1. ordered CaNiSi0.75Ge0.25 (R3, no. 146), +4.5% biaxial strain in the (0001) plane, other dimensions held: r²SCAN mean nearest-neighbour distance 2.492 Å, minimum distance from Ca to its nearest neighbors 2.901 Å, longest Ca–neighbour distance in the first coordination sphere 3.908 Å
2. ordered MnS0.5Se0.5 (I41/amd, no. 141), on the lattice of Mg2SSe: r²SCAN mean nearest-neighbour distance 2.598 Å, average Mn-site bond length (6 nearest neighbors) 2.667 Å
3. RbAg3Br6 (Cmmm, no. 65), on the lattice of RbAg3Cl6: r²SCAN mean nearest-neighbour distance 2.575 Å, mean radius of the first coordination shell around the bromine site 2.621 Å
4. Zn2Hg3Te5 (I-4m2), on the lattice of Cd2Hg3Te5: GGA-PBEsol mean nearest-neighbour distance 2.790 Å, average Zn-site bond length (4 nearest neighbors) 2.733 Å
5. γ-gallium(II) selenide (R3m, no. 160), +1.5% uniaxial strain along [11-20], other dimensions held: HSE06+D3 mean nearest-neighbour distance 2.455 Å, minimum distance from Se to its nearest neighbors 2.460 Å, longest Se–neighbour distance in the first coordination sphere 2.470 Å
6. ordered PbMg0.5Zn1.5S3 (Pm, no. 6), on the lattice of Cd2MgZn3S6: r²SCAN mean nearest-neighbour distance 2.478 Å, average Pb-site bond length (4 nearest neighbors) 2.894 Å
7. Y2CoNi3Si4 (P-4m2, no. 115), +1.5% biaxial strain in the (100) plane, other dimensions held: GGA-PBEsol mean nearest-neighbour distance 2.446 Å, minimum distance from Y to its nearest neighbors 3.002 Å, longest Y–neighbour distance in the first coordination sphere 3.134 Å
8. Y2Os2CGe2 (C2/m), on the lattice of Y2Fe2CGe2: r²SCAN mean nearest-neighbour distance 2.213 Å, mean radius of the first coordination shell around the osmium site 1.853 Å